Calculated properties

| Compound | Space group | System | Functional | Remark | Calculated smallest direct gap [eV] | measured |
|---|---|---|---|---|---|---|
| Ge1 Se6 Sn2 | No. 162 | nanosheet, 2-layer | PBE+D3(BJ) | - | 0.555 | - |
| CaF2 | Fm-3m | (111) surface, 18.8 Å film | HSE06@PBE | - | 9.019 | bulk CaF2 (fluorite, Fm-3m): smallest direct gap = 11.7 eV (single crystal, Γ15-Γ1 interband transition, above exciton peak, reflection spectra) |
| HfPtS4 | P2/m | sheet, 1 layer | PBE+D3(BJ) | doubtful: the cell's symmetry or starting geometry may have kept it from a lower structure | 1.099 | - |
| In3 Sc1 Te4 | No. 121 | - | HSE06 | doubtful: the step to a band edge, which was taken from another method's bands, may not hold here | 0.447 | - |
| ScIn2AlN4 | - | (010) film, about 8 Å thick (on the ordered crystal's own axes), with Sb for the outermost N | PBEsol | - | 0.920 | - |
| delafossite CuRhO₂ (112̄0) | No. 166 | 9.2 Å thick layer | r²SCAN | - | 0.274 | - |
| MoO2Br2 | Cc | - | HSE06@PBE | - | 2.319 | - |
| K1 S2 Y1 (112̄0) | No. 166 | 4.1 Å thick layer | PBE | - | 3.030 | - |
| Al1 B1 N2 (0 1 0) | No. 26 | 10.0 Å thick layer | HSE06@PBE | - | 3.362 | - |
| wurtzite AgBr (112̄0) | - | 13.1 Å thick layer | PBE0+D3(BJ) | - | 3.450 | bulk AgBr (phase not stated): smallest direct gap = 4.44 eV (4.2 K, exciton peak plus binding energy, optical absorption) |
| Na2LiF3 | P-3m1 | (10-10) surface, 8.2 Å film | HSE06@PBE | - | 7.289 | - |
| wurtzite MgO (101̄0) | - | 11.4 Å thick layer | HSE03 | - | 4.237 | bulk MgO (magnesia, Fm-3m): band gap = 7.8 eV |